formula & symmetry & system & theory & remark & result \\
\hline
HfO₂(1̄11) (monoclinic, fluorinated surface, 18.3 F/nm²) & - & ligand transfer F* + SiCl3(CH3) → Cl* + SiFCl2(CH3), which hands Cl to a top Hf atom (originally bonded to 5 F and 3 O), simulation cell with a 1.31 nm² cross-section parallel to the surface & rev-vdW-DF2//r2SCAN+rVV10 & r2SCAN+rVV10 missed its lab check on barriers; the starting site has a lower form; the surface is metastable, as it has a lower form & activation barrier (from the adsorbed state) 1.08 eV; transition-state energy (relative to the separated reactants) 0.71 eV; reverse barrier (from the adsorbed products) 0.74 eV \\
aqueous half-reaction [MoF2(OH)3(H2O)]⁻ + H⁺ + e⁻ ⇌ [MoF2(OH)2(H2O)2]⁻ & - & - & LC-ωPBE-D3(BJ)/SMD//B3LYP-D4 with no outer waters & the same calculation in ωB97M-V/SMD missed its lab check; the method's mean absolute error on like measurements is 0.44 V & standard reduction potential vs SHE -0.40 V \\
the gas-phase dissociation SiClBrI → SiClBr + I & - & - & CCSD(T)//ωB97X-D3(BJ) & not checked against measurements & bond dissociation energy at 0 K 1.33 eV \\
gaseous CrI3 & - & name: chromium triiodide & ωB97M-V//ωB97X-D3(BJ) & spin-contaminated & I 5p share of the orbital emptied by vertical ionization 100 %; root-mean-square radius of the orbital emptied by vertical ionization 2.8 Å \\
amorphous InGaZnO₄ with 6.9×10¹⁴ OH/cm² & - & reaction O-H* + Ta(NtBu)(NEt2)3 → O-Ta(NtBu)(NEt2)2* + HNEt2 (first ligand exchange), cell cross-section 1.16 nm² parallel to the surface & RPBE//r2SCAN+rVV10 & r2SCAN+rVV10 missed its lab check on barriers; crowded by its periodic images; includes a rearrangement after desorption; one patch of a glass that a learned potential made & overall barrier (largest rise from any state to a later one, desorption included) 1.97 eV \\
polar orthorhombic (Pca21) HfO2 with Mo on 6.25% of the cation sites and compensating vacancies on 3.12% of the cation sites & - & stress-free, one quasi-random Hf29Mo2O64 cell, uniform polarization reversal with oxygen crossing the cation planes, through Pbcm & r²SCAN & the same calculation in r2SCAN+rVV10 missed its lab check; real films switch at far lower fields & intrinsic coercive field from the path's steepest slope (forward) 19.5 MV/cm; intrinsic coercive field from the path's steepest slope (backward) 23.7 MV/cm \\
HfZrO₄ (hafnium zirconate) & Pc & substitutional carbon on the oxygen site next to the oxygen vacancy, polar orthorhombic phase, Hf and Zr in alternate (001) planes, charge +3, spin 1/2, on the O site with 1 Hf and 2 Zr at a mean 2.11 Å and the O site with 2 Hf and 1 Zr at a mean 2.11 Å, about C1 symmetry & DD-PBE0 on HSE06 geometries & - & net spin on all the C atoms 0.65 electrons; net spin on all the Hf atoms 0.07 electrons; net spin on all the O atoms 0.21 electrons; net spin on all the Zr atoms 0.07 electrons \\
encounter complex for gas-phase conversion of SnCl₂ and Zn(C₂H₅)₂ into Sn(C₂H₅)Cl and Zn(C₂H₅)Cl by ligand exchange & - & calculated as a singlet & ωB97X-D3(BJ) & - & Sn-Cl distance (bond that the reaction breaks) 2.37 Å; Sn-Cl Mayer bond order (bond that the reaction breaks) 0.93; Zn-C distance (bond that the reaction breaks) 1.98 Å; Zn-C Mayer bond order (bond that the reaction breaks) 0.93; Sn-C distance (bond that the reaction forms) 3.80 Å; Sn-C Mayer bond order (bond that the reaction forms) 0.00 \\
amorphous indium gallium zinc oxide with an atomic ratio of In:Ga:Zn = 1:3:6 & - & Ga atom (neighbours O at 1.82, 1.84 and 1.85 Å; H at 1.70 Å; nearest metal Zn at 2.95 Å; 1.7 Å from the defect) at an O vacancy holding one H (charge +1; as H on metal; the missing O was bonded to 1 In, 1 Ga and 2 Zn; nearest metals Ga at 1.9 Å, Zn at 2.0 Å, Zn at 2.4 Å, In at 2.8 Å and Zn at 3.6 Å) & LAK ΔSCF on r2SCAN geometries & not checked against measurements; a learned potential made the glass; without the cell's charged background, about 0.2 eV higher per unit of positive charge & core-level Ga 2p binding-energy shift (relative to its element's mean in the defect-free film) 0.41 eV \\
disordered RuO₂ layer on Ru(0001), with 3.8 OH per nm² (a model of ruthenium's native oxide) & - & reaction O-H* + Ru(tmm)(CO)3 → O-Ru(CO)3(tmm·H)* (Ru(tmm)(CO)3 = tricarbonyl(trimethylenemethane)ruthenium) at a full inhibitor layer of bis(dimethylamino)dimethylsilane (bound by SiMe2(NMe2)2 + H* → SiC4H12N* + C2H7N; 1.9 per nm²), supercell area 1.57 nm², p_gas = 10 Pa & transition-state theory on rev-vdW-DF2//r2SCAN+rVV10 & not checked against measurements; from a constrained structure, not a true saddle; its electronic state is in doubt; one patch of a glass that a learned potential made; other bonds change too; the product can fall back, so it assumes a further step that takes 1 s; the true top may be higher; with estimated vibrations & log10 of the net rate per site in s⁻¹, ignoring competing reactions (150 °C) -26.1; log10 of the net rate per site in s⁻¹, ignoring competing reactions (250 °C) -23.8; log10 of the net rate per site in s⁻¹, ignoring competing reactions (350 °C) -22.3 \\
Re(OH)⁻ formation by electron attachment to gas-phase ReO(OH) with loss of a neutral oxygen atom & - & - & CCSD(T)//ωB97X-D3(BJ) & not checked against measurements; some of this molecule's thresholds have a large triples correction & thermochemical threshold energy at 0 K 5.81 eV \\
amorphous indium gallium zinc oxide with an atomic ratio of In:Ga:Zn = 5:1:6 & - & O atom (of a hydroxyl; neighbours Zn at 2.02 Å (which has 4 O), In at 2.13 Å (5 O), In at 2.52 Å (6 O); H at 1.014 Å; 1.01 Å from the defect) at interstitial H (charge +1; as a hydroxyl; nearest metals Zn at 2.5 Å, In at 2.5 Å, Ga at 2.6 Å, Zn at 2.7 Å and Zn at 3.0 Å), broadening = 1 eV, energy calibrated to expt. ZnO peak & r2SCAN with half a core hole & such values missed their lab check; a learned potential made the glass; includes a lasting rearrangement of the glass & onset of the O K-edge absorption (where the cross-section reaches 0.25 Mb) 532.51 eV; centroid of the O K-edge absorption (over 528 to 548 eV) 540.03 eV; peak energy of the O K-edge absorption (1st of 3 peaks) 533.8 eV; peak energy of the O K-edge absorption (2nd of 3 peaks) 536.0 eV; peak energy of the O K-edge absorption (3rd of 3 peaks) 540.4 eV \\
fluorine incorporated in place of oxygen in an amorphous In-Ga-O network (In-to-Ga ratio of 1 to 1) & - & O site originally coordinated by two Ga at 1.84 and 1.85 Å and one In at 2.18 Å & HISS & a learned potential made the glass; not checked against measurements; one site in one model & reaction energy of filling the O vacancy (negative if favourable) (from ½F2, charge 0 when empty and +1 when filled, Fermi level at the conduction band minimum) -4.31 eV; reaction energy of filling the O vacancy (negative if favourable) (from ½F2, charge +2 when empty and +1 when filled, Fermi level at the conduction band minimum) -5.78 eV \\
amorphous In-Ga mixed oxide with a molar In-to-Ga ratio of 3:1 & - & O atom (bonded to 4 In; 3.60 Å from the defect) at interstitial H (charge +1; as a hydroxyl; nearest metals Ga at 2.5 Å, In at 2.7 Å, Ga at 2.9 Å, Ga at 3.2 Å and In at 3.2 Å) & HSE06 on r2SCAN geometries & such values missed their lab check; a learned potential made the glass & quadrupole coupling C_Q of ¹⁷O 3.02 MHz \\
single W adatom on freestanding single-layer h-BN with an N-centred tetravacancy (central N and its three neighbours removed) & - & - & r2SCAN+rVV10 & not checked against measurements; leaving the opening costs more & barrier to pass through the sheet from where it lands 0.05 eV \\
atomic hydrogen adsorbed on molybdenum (321) with SiCl preadsorbed at 5.4 per nm² & - & 1.11 nm² of surface per periodic cell & rev-vdW-DF2 & this method missed its lab check on clean surfaces; an adsorbed state may be short-lived; the layer is metastable & formation energy (against H2(g)) -0.61 eV; change in adsorption energy from the clean surface (positive if weaker) 0.16 eV \\
gaseous SiCl4(NHMe2) & - & name: tetrachloro(dimethylamine)silicon & ωB97X-D3(BJ) & - & shortest Si-Cl distance (center to ligand) 2.073 Å; longest Si-Cl distance (center to ligand) 2.106 Å; Si-N distance 2.123 Å; smallest Cl-Si-Cl angle 94 degrees; largest Cl-Si-Cl angle 122 degrees; smallest Cl-Si-N angle 85 degrees \\
2×1-reconstructed Si₀.₅Ge₀.₅(100) surface, one F per dimer atom & - & etch step (*Ge)SiF3 → *GeF + SiF2(g) (SiF2 leaving; once the site has reacted with 2 F2), starting geometry around one Si atom: Si-F bonds of 1.56, 1.59 and 1.59 Å, Si-Ge bond of 2.36 Å, in a cell of 1.22 nm² & r2SCAN+rVV10 & one random arrangement of the alloy; other bonds change too & zero-point correction to the reaction energy (to the separated products) -0.10 eV \\
gas-phase bond cleavage of CH₃CF=CH₂ giving CH₃CCH₂ + F & - & parent molecule: 2-fluoropropene & r2SCAN-D4//ωB97X-D3(BJ) & not checked against measurements & bond dissociation energy at 0 K 5.18 eV \\
amorphous Ga-Zn mixed oxide with a molar Ga-to-Zn ratio of 1:2 & - & Zn atom (neighbours O at 1.91, 1.92, 1.98 and 2.31 Å; nearest metal Ga at 2.78 Å; 2.52 Å from the defect) at an O vacancy (charge +2; the missing O was bonded to 1 Ga and 2 Zn; nearest metals Zn at 2.5 Å, Zn at 2.5 Å, Ga at 2.9 Å, Ga at 3.1 Å and Ga at 3.4 Å) & LAK ΔSCF on r2SCAN geometries & not checked against measurements; a learned potential made the glass; includes a lasting rearrangement of the glass; without the cell's charged background, about 0.2 eV higher per unit of positive charge & core-level Zn 2p binding-energy shift (relative to its element's mean in the defect-free film) 0.53 eV \\
the gas-phase reaction GeH3(NiPr2) → GeH2 + HNiPr2 & - & - & transition-state theory on ωB97M-V//PBE0-D3(BJ) & not checked against measurements & log10 of the high-pressure rate constant in s⁻¹ (200 °C) -10.8; log10 of the high-pressure rate constant in s⁻¹ (300 °C) -6.6; log10 of the high-pressure rate constant in s⁻¹ (400 °C) -3.6 \\
amorphous In-Ga-Zn oxide (In:Ga:Zn = 2:1:3) & - & In atom (bonded to 6 O at 2.10 to 2.44 Å), defect-free, quenched sample 1 & HSE06 on r2SCAN geometries & such values missed their lab check, which had only other elements; a learned potential made the glass & quadrupole coupling C_Q of ¹¹⁵In 375 MHz \\
amorphous SiO₂ with a methylated surface, used as a model of SiOCH, having 2.8 Si-CH₃ and 1.4 OH per square nanometer & - & (1,3-cyclohexadiene)(p-cymene)ruthenium adsorbed on a full inhibitor layer of acetic acid (bound by AcOH + OH* → C2H3O2* + H2O; 0.7 per nm²), cell footprint 1.45 nm² & transition-state theory on optB88-vdW//r2SCAN+rVV10 & not checked against measurements; one patch of a glass that a learned potential made; the slab may have a lower form; with estimated vibrations & Arrhenius activation energy of molecular desorption (250 °C) 0.95 eV; log10 of the rate constant of molecular desorption in s⁻¹ (150 °C) 7.6; log10 of the rate constant of molecular desorption in s⁻¹ (250 °C) 9.8; log10 of the rate constant of molecular desorption in s⁻¹ (350 °C) 11.3 \\
regular As-As bond near the Al₂O₃/As-terminated In₀.₅Ga₀.₅As(001) interface & - & 1.2 Å into the In0.5Ga0.5As from interface 2, the lower As-terminated (001) face of In0.5Ga0.5As against Al2O3, at a site bonded to 1 Al + 1 As + 1 Ga + 1 In & TASK & one site in one model; shallow levels aren't counted; a lower state of another sort isn't counted & stable charge across the gap of In0.5Ga0.5As 0.00 e \\